First-principles data

At the r²SCAN+rVV10 level, triclinic C<sub>18</sub>H<sub>20</sub>CuN<sub>6</sub>O<sub>14</sub> [P-1, triclinic] shows a volume magnetization μ<sub>0M</sub> of 0.022 T.

At the r²SCAN level, monoclinic CuAg<sub>2</sub>P<sub>4</sub>O<sub>12</sub> [C2/c, monoclinic] shows a volume magnetization μ<sub>0M</sub> of 0.048 T.

According to r²SCAN+U, monoclinic VNa<sub>2</sub>Cl<sub>6</sub> [P2<sub>1</sub>/c, monoclinic] has a volume magnetization μ<sub>0M</sub> of 0.055 T.

At the r²SCAN level, monoclinic Mn<sub>2</sub>NaS<sub>4</sub> [P2/m, monoclinic] shows a volume magnetization μ<sub>0M</sub> of 0.002 T and a P(E<sub>F</sub>) of -1 %.

At the r²SCAN level, rhombohedral Fe<sub>7</sub>Sc<sub>3</sub>B<sub>2</sub> [R-3m, rhombohedral] shows a volume magnetization μ<sub>0M</sub> of 0.97 T and a P(E<sub>F</sub>) of -4 %.

According to r²SCAN+U, InCrVF6 [P312] has a volume magnetization μ<sub>0M</sub> of 0.47 T.

According to r²SCAN, Rb4LiZn3F12 [Im-3m] has a volume magnetization μ<sub>0M</sub> of 0.042 T and a P(E<sub>F</sub>) of -99 %.

According to r²SCAN, rhombohedral CrNa<sub>3</sub>H<sub>6</sub> [R-3, rhombohedral] has a volume magnetization μ<sub>0M</sub> of 0.31 T.

At the r²SCAN level, Ag4PaF10 [I4/m] shows a volume magnetization μ<sub>0M</sub> of 0.053 T and a P(E<sub>F</sub>) of -100 %.

According to r²SCAN, tetragonal Ir<sub>9</sub>FeZr<sub>2</sub> [P4/mmm, tetragonal] has a volume magnetization μ<sub>0M</sub> of 0.20 T and a P(E<sub>F</sub>) of 20 %.

According to r²SCAN+U, orthorhombic Cu<sub>3</sub>NaF<sub>6</sub> [Cmmm, orthorhombic] has a volume magnetization μ<sub>0M</sub> of 0.19 T and a P(E<sub>F</sub>) of -100 %.

According to r²SCAN, FePt2Cu2 [C2/m] has a volume magnetization μ<sub>0M</sub> of 0.66 T and a P(E<sub>F</sub>) of -25 %.

At the r²SCAN level, tetragonal In<sub>2</sub>MgLa<sub>3</sub> [P4/mmm, tetragonal] shows a volume magnetization μ<sub>0M</sub> of 0.022 T and a P(E<sub>F</sub>) of -7 %.

At the r²SCAN+rVV10 level, orthorhombic Ce<sub>2</sub>CsS<sub>6</sub> [Amm2, orthorhombic] shows a volume magnetization μ<sub>0M</sub> of 0.046 T and a P(E<sub>F</sub>) of 100 %.

At the r²SCAN+rVV10 level, monoclinic RhCo<sub>5</sub>La<sub>12</sub> [C2/m, monoclinic] shows a volume magnetization μ<sub>0M</sub> of 0.021 T and a P(E<sub>F</sub>) of 9 %.

At the r²SCAN+rVV10 level, TlCe2S6 [Immm] shows a volume magnetization μ<sub>0M</sub> of 0.052 T and a P(E<sub>F</sub>) of 100 %.

According to r²SCAN, LaCo9Ge4 [I4/mcm] has a volume magnetization μ<sub>0M</sub> of 0.83 T and a P(E<sub>F</sub>) of -23 %.

According to r²SCAN, Na2CuMnS4 [C2] has a volume magnetization μ<sub>0M</sub> of 0.14 T and a P(E<sub>F</sub>) of 100 %.

According to r²SCAN, tetragonal Fe<sub>2</sub>TaTi [P4/mmm, tetragonal] has a volume magnetization μ<sub>0M</sub> of 0.22 T and a P(E<sub>F</sub>) of 60 %.

At the r²SCAN+rVV10 level, orthorhombic MnLiK<sub>2</sub>As<sub>2</sub> [Ibam, orthorhombic] shows a volume magnetization μ<sub>0M</sub> of 0.31 T and a P(E<sub>F</sub>) of 100 %.

According to r²SCAN, orthorhombic MnCo<sub>2</sub>S<sub>4</sub> [Imma, orthorhombic] has a volume magnetization μ<sub>0M</sub> of 0.10 T and a P(E<sub>F</sub>) of 97 %.

At the r²SCAN level, La4Al2S [C2/m] shows a volume magnetization μ<sub>0M</sub> of 0.052 T and a P(E<sub>F</sub>) of 2 %.

At the r²SCAN level, Zr5Ga2Si [I4/mcm] shows a volume magnetization μ<sub>0M</sub> of 0.25 T and a P(E<sub>F</sub>) of -35 %.

According to r²SCAN, orthorhombic EuSi<sub>6</sub>ON<sub>8</sub> [Imm2, orthorhombic] has a volume magnetization μ<sub>0M</sub> of 0.43 T.